At the r2SCAN level, Nb2V2W3 (Cm) (remark: doubtful: it includes the strain energy of another functional's geometry) shows an enthalpy of mixing ΔH_mix from the R-3m end members V4W3 and Nb4W3 of 42.40 meV/atom.